Simulation summary

Ru(0001) (clean) vs. a-HfO2 (6.7 OH nm⁻²), initial uptake of tricarbonyl(trimethylenemethane)ruthenium after the inhibitor (dimethylamino)trimethylsilane (100 Pa; a layer with a one-molecule gap in each cell wherever it stays), partial pressure of the precursor: 10 Pa by transition-state theory on optB88-vdW//r²SCAN+rVV10 (no better than guessing on published processes) (remark: r2SCAN+rVV10 missed its lab check on sticking probabilities; first steps on ideal surfaces, not a film's selectivity; one patch of a glass that a learned potential made; this approach missed its lab check on selectivity; uptake on HfO2 is rough; uptake on Ru(0001) may be too high) => log10 of the uptake rate ratio of Ru(0001) to HfO2 at 150 °C 16.7, log10 of the uptake rate ratio of Ru(0001) to HfO2 at 250 °C 14.4